Within r²SCAN, LiPd(11-21) surface [P-6m2] is found to have a surface energy of 1.28 J/m2. A Mo_{Ga} center in ordered Sc0.125Ga0.875N [Cm] was studied in the study of a defect in HSE06 (with r²SCAN's lattice and size correction), where its defect's donor level by HSE06, below the conduction-band bottom equals 0.07 eV and its defect's deepest level by HSE06, from the nearer band edge equals 1.68 eV. Within r²SCAN+rVV10, Nb2Te [C2/m] is found to have a volume of 20.9 Å³/atom. Within r²SCANh, Al2CTe [I-42d] is found to have a formation energy of -0.28 eV/atom. Within r²SCAN, Nb5Pd [Cmmm] is found to have a net magnetic moment of 0.00 μB/atom. Co3GeMn2 [P-3m1] was studied in r²SCAN, where its spin polarisation of the current, negative for the minority spin equals 98 %, its lowest plasma frequency of any direction equals 2.83 eV, its highest plasma frequency of any direction equals 3.07 eV, its resistivity times mean free path equals 19.2 10⁻¹⁶ Ω m², its resistivity times mean free path, along the best axis equals 17.8 10⁻¹⁶ Ω m² and its resistivity times mean free path, along the worst axis equals 19.9 10⁻¹⁶ Ω m². The (110) face of lime (CaO) was studied in the study of adsorption in HSE06 (starting from r²SCAN's structures), where its adsorption energy of F by HSE06 equals 0.533 eV. AgAl3Tb [I-4m2] was studied in r²SCAN+rVV10, where its formation energy equals -0.39 eV/atom.